Computed values

crystal	method	remark	kex,down per path (T = 25 °C) [s⁻¹]	kex,down per path (T = 100 °C) [s⁻¹]	kex,down per path (T = 250 °C) [s⁻¹]	kex,down per path (T = 400 °C) [s⁻¹]
lone Sb adatom at a step of Rh(100) whose edge runs along a close-packed row	transition-state theory on r2SCAN+rVV10 with PBEsol's prefactor	this method missed its lab check on barriers; the program warned about an electronic state; the slab's magnetism may be an artefact; the prefactor is assumed, and may be tenfold off	1.8e-12	1.3e-07	0.046	54
a single Rh adatom at a close-packed step of Pt(100)	transition-state theory on r2SCAN+rVV10	this method missed its lab check on barriers; functionals disagree on its spin; the prefactor is assumed, and may be tenfold off	0.044	27	40000	2.3e+06